{"compound": "melt-quenched amorphous InGaZnO₄ (quench rate 270 K/ps)", "system": "In atom (bonded to 6 O at 2.07 to 2.62 Å), defect-free, quenched sample 4", "method": "r2SCAN with semicore states", "remark": "such values missed their lab check, which had only other elements; a learned potential made the glass", "quadrupole coupling C_Q of ¹¹⁵In [MHz]": 323}
{"compound": "gas-phase dissociative electron attachment e⁻ + SnCl(OMe) → Sn(OMe) + Cl⁻", "method": "CCSD(T)//ωB97X-D3(BJ)", "remark": "not checked against measurements", "thermochemical threshold energy at 0 K [eV]": 0.64}
{"compound": "isolated Ar⁰–Pd⁰ atom pair", "system": "lowest electronic state found, relative to the separate atoms", "method": "scalar-relativistic PBE0", "remark": "not checked against measurements", "interaction energy (0.6 Å apart) [eV]": 860.5, "interaction energy (0.7 Å apart) [eV]": 517.5, "interaction energy (0.8 Å apart) [eV]": 305.1, "interaction energy (0.9 Å apart) [eV]": 183.3, "interaction energy (1 Å apart) [eV]": 113.7, "interaction energy (1.1 Å apart) [eV]": 72.60}
{"compound": "hydrogenated amorphous SiCN with 39 atomic percent hydrogen (simulated as Si₃₆N₂₂C₂₈H₅₄)", "system": "reaction Si-N + H2 → Si-H + H-N of one molecule with one Si-N bond, at one 1.79 Å bond picked for a low transition state, with the attacked Si bonded to 1 N and 3 C, and the leaving N to 3 Si at angles of 106° and 115° to the bond", "method": "r2SCAN on r2SCAN+rVV10 geometries", "remark": "barely checked against measurements; the glass is a bond-switching model; other bonds change too; probably about 0.2 eV too low, to judge by coupled cluster on molecules; the highest of 2 saddles", "transition-state energy (relative to the free gas and the empty glass) [eV]": 1.75, "activation barrier (from the molecule's lowest state beside the bond) [eV]": 1.78}
{"compound": "gas-phase abstraction Ir(EtCp)(cod) + CH3 → Ir(cyclo[C(CH2CH2)CHCHCHCH])(cod) + CH4", "system": "cod: 1,5-cyclooctadiene", "method": "PW6B95-D3(BJ)//ωB97X-D3(BJ)", "remark": "the same calculation in ωB97M-V missed its lab check on activation energies", "activation enthalpy at 298 K (from separated reactants, doublet path) [kJ/mol]": 43.5}
{"compound": "Ta(110) with one Ta atom 2.2 Å below the surface replaced by Cl", "system": "Cl relaxes off the site", "method": "RPBE on rescaled rev-vdW-DF2 geometries", "remark": "the same calculation in rev-vdW-DF2 missed its lab check on pure metals", "substitution energy (Cl taken from gaseous HCl minus ½ H2, Ta returned to solid Ta) [eV]": 3.14, "segregation energy (from the like site 4.6 Å deep, negative if this site is favored) [eV]": 0.27}
{"compound": "aqueous [InF3(H2O)4]", "system": "pentagonal bipyramidal, singlet", "method": "ωB97M-V/SMD//B3LYP-D4 with no outer waters", "lowest Wiberg bond order from In to F": 0.38, "highest Wiberg bond order from In to F": 0.45, "lowest Wiberg bond order from In to water": 0.21, "highest Wiberg bond order from In to water": 0.23}
{"compound": "C", "space_group": "Fd-3m", "system": "Rh on C's site", "method": "DD-RSH-CAM", "remark": "less sure for a partly filled d or f shell", "transition level above valence band (+1/0) [eV]": 3.12, "transition level below conduction band (+1/0) [eV]": 2.44, "transition level above valence band (0/-1) [eV]": 4.38, "transition level below conduction band (0/-1) [eV]": 1.17}
{"compound": "amorphous oxide with a metal composition of In:Ga:Zn = 1:4:1", "system": "O atom (bonded to 2 Ga and 1 Zn; 2.88 Å from the defect) at an O vacancy holding one H (charge -1; as H on metal; the missing O was bonded to 3 Ga; nearest metals Ga at 1.8 Å, Ga at 2.0 Å, Ga at 2.3 Å, In at 2.8 Å and Ga at 2.9 Å)", "method": "r2SCAN", "remark": "not checked against measurements; a learned potential made the glass; metals trap two of the electrons, and in HSE06 such forms are almost never as stable as charge +1; includes a lasting rearrangement of the glass; without the cell's charged background, about 0.2 eV higher per unit of positive charge; with the core hole its sign may differ", "initial-state O 1s binding-energy shift (relative to its element's mean in the defect-free film) [eV]": -0.64, "initial-state O 1s binding-energy shift (relative to the same atom without the defect) [eV]": -0.01}
{"compound": "the aqueous oxidation of the Si-H bond of Si(SiH3)2(OH)-H (a cluster model of silicon) by H2O2", "system": "3 further explicit waters, etchant at 1 mol/L, an alternative to the lowest path found, one-step oxidation", "method": "DLPNO-CCSD(T)/CBS//B3LYP-D4 plus ωB97M-V/SMD solvation", "remark": "this method missed its lab check", "Gibbs energy barrier at 25 °C (largest rise from the reactants or any minimum reached first) [kJ/mol]": 141.4}
{"compound": "(111)-oriented bixbyite In₂O₃ with a clean surface", "system": "reaction In(OiPr)2* + iPrOH(g) → In(OiPr)3* + H* (on O) at a top In atom (originally bonded to 5 O), 1.78 nm² cell", "method": "RPBE//r2SCAN+rVV10", "remark": "not checked against measurements; a state may be metastable", "reaction energy of the ligand's uptake [eV]": 0.36}
{"compound": "CCl₄ on the hydroxylated (0001) face of alpha-phase Al₂O₃ bearing 15.3 bridging OH nm⁻²", "system": "coverage 0.73 per nm², intact", "method": "r2SCAN+rVV10", "deformation energy of the surface [eV]": 0.00, "deformation energy of the adsorbate [eV]": 0.01, "interaction energy of the deformed adsorbate and surface [eV]": -0.44, "nonlocal dispersion term of the adsorption energy [eV]": -0.29, "zero-point energy change on adsorption [eV]": 0.01, "highest harmonic wavenumber of the adsorbate [cm-1]": 745}
{"compound": "the gas-phase dissociation GeMeCl3 → GeMeCl2 + Cl", "method": "ωB97M-V//ωB97X-D3(BJ)", "remark": "not checked against measurements", "bond dissociation energy at 0 K [eV]": 4.02}
{"compound": "zinc-blende Ge₀.₅Si₀.₅", "space_group": "F4̄3m", "system": "oxygen substituting for germanium (OGe), ordered model, neutral, O relaxed off the site, like an interstitial beside a vacancy, 1e20 defects/cm³", "method": "HSE06 (partly with r2SCAN force constants) + T-matrix and Boltzmann transport", "remark": "the same calculation in r2SCAN missed its lab check; from a small supercell, whose images affect the defect strongly; the real, disordered material conducts heat much less well", "mean phonon-defect scattering rate from the force-constant change alone (0.5 THz) [ns⁻¹]": 0.057, "mean phonon-defect scattering rate from the force-constant change alone (1 THz) [ns⁻¹]": 1.1, "mean phonon-defect scattering rate from the force-constant change alone (1.5 THz) [ns⁻¹]": 11, "mean phonon-defect scattering rate from the force-constant change alone (2 THz) [ns⁻¹]": 120, "mean phonon-defect scattering rate from the force-constant change alone (3 THz) [ns⁻¹]": 94, "mean phonon-defect scattering rate from the force-constant change alone (4 THz) [ns⁻¹]": 120}
{"compound": "alpha-quartz SiO2", "space_group": "P3221", "system": "N on O's site next to N on O's site, charge -1, spin 1/2, about C1 symmetry", "method": "HSE06", "remark": "HSE06, which gave the structure, may spread the hole too far", "net spin on all the N atoms [electrons]": 0.95, "net spin on all the O atoms [electrons]": 0.04, "net spin on all the Si atoms [electrons]": 0.01}
{"compound": "NbRh", "space_group": "Pmma", "system": "r2SCAN structure, axes b < c < a", "method": "LAK + Boltzmann transport with a constant mean free path", "remark": "not checked against measurements", "transverse orbital magnetoresistance Δρ/ρ (averaged over three axes, with field times mean free path at 100 T nm) [%]": 2.2, "transverse orbital magnetoresistance Δρ/ρ (averaged over three axes, with field times mean free path at 1000 T nm) [%]": 45, "longitudinal orbital magnetoresistance Δρ/ρ (averaged over three axes, with field times mean free path at 100 T nm) [%]": 0.57, "longitudinal orbital magnetoresistance Δρ/ρ (averaged over three axes, with field times mean free path at 1000 T nm) [%]": 9.3}